Computed values

* amorphous Ga-Zn oxide (Ga:Zn = 2:1), Ga atom (bonded to 4 O; 3.87 Å from the defect) at interstitial H (charge +1; as a hydroxyl; nearest metals Zn at 2.3 Å, Ga at 2.4 Å, Zn at 2.5 Å, Ga at 2.7 Å and Ga at 3.2 Å): HSE06 on r²SCAN geometries (remark: such values missed their lab check; a learned potential made the glass; includes a lasting rearrangement of the glass) quadrupole coupling C_Q of ⁷¹Ga 27.3 MHz
* reaction SiH3N(CH3)2* → N(CH3)2* + SiH3* on Si-terminated NiSi2(111) precovered with 3.5 N(CH3)2 per nm², in-plane cell area 1.15 nm²: RPBE//rev-vdW-DF2 (remark: the layer rearranges into a higher form than its reference, and a lower one may exist; the reactant is unbound in this method, so this means little) activation barrier from the adsorbed reactant 2.64 eV
* amorphous InGaZnO₄, In atom (neighbours O at 2.07, 2.12, 2.13, 2.16 and 2.18 Å; nearest metal Zn at 3.19 Å; 4.91 Å from the defect) at an O vacancy holding one H (charge 0; as H on metal; the missing O was bonded to 2 In and 1 Zn; nearest metals In at 2.0 Å, In at 2.0 Å, Zn at 2.2 Å, Ga at 2.9 Å and Ga at 3.0 Å): HSE06 on r²SCAN geometries (remark: a learned potential made the glass; it may ionize in a larger cell; this form is never the stable one in HSE06) net s spin on the atom (in its PAW sphere) 0.002 electrons, net p spin on the atom (in its PAW sphere) 0.001 electrons, net d spin on the atom (in its PAW sphere) 0.000 electrons
* Ge(100)-(2×1):H with one H per dimer atom, etch step (*Ge)2(*GeH)GeH + F2(g) → (*Ge)2(*GeH)GeF + HF(g) (F2 replacing H), simulation cell of 1.28 nm²: r²SCAN+rVV10 length of the new Ge-F bond in the product 1.77 Å
* amorphous oxide of In and Zn in the atomic ratio 1:1, O atom (bonded to 2 In and 1 Zn; 3.61 Å from the defect) at an O vacancy holding one H (charge -1; as H on metal; the missing O was bonded to 1 In and 2 Zn; nearest metals Zn at 1.7 Å, In at 1.9 Å, Zn at 2.0 Å, Zn at 3.1 Å and Zn at 3.4 Å): DFT (r2SCAN) (remark: not checked against measurements; a learned potential made the glass; it may ionize in a larger cell; metals trap two of the electrons, and in HSE06 such forms are almost never as stable as charge +1; without the cell's charged background, about 0.2 eV higher per unit of positive charge; with the core hole its sign may differ) initial-state O 1s binding-energy shift (relative to its element's mean in the defect-free film) -0.43 eV, initial-state O 1s binding-energy shift (relative to the same atom without the defect) -0.20 eV
* the reaction SiH2Cl2* → SiH2Cl* + Cl* on Si-terminated Mo3Si(110) precovered with 14.8 F per nm², 1.35 nm² cell: rev-vdW-DF2 (remark: this method missed its lab check on clean surfaces' barriers; the layer has a lower arrangement that the search missed; the surface itself rearranges; counts from the reactant's rearranged layer; the top may be too high, as its layer is in a higher form than the reactant's; may include a further rebuilding of the surface; it binds differently on the clean surface) energy of the transition state less that on the clean surface, both relative to the gas 3.27 eV
* Rh(C2H4)2(acac) adsorbed on Rh(211) precovered with 1.7 acac per nm², 1.78 nm² cell, acac: acetylacetonate: rev-vdW-DF2 longest C-O bond length within the adsorbate 1.37 Å
* reaction cyclo[CH(SiH₂)CHCHCHCH]* → (Cp)* + SiH₂* on Si/Ti-terminated Ti₅Si₃(0001): harmonic transition-state theory on RPBE//rev-vdW-DF2 (remark: the program warned about an electronic state) log10 of the forward rate constant in s⁻¹ (200 °C) 5.5, log10 of the forward rate constant in s⁻¹ (300 °C) 6.7, log10 of the forward rate constant in s⁻¹ (400 °C) 7.6, log10 of the backward rate constant in s⁻¹ (300 °C, per site at unit coverages) 1.8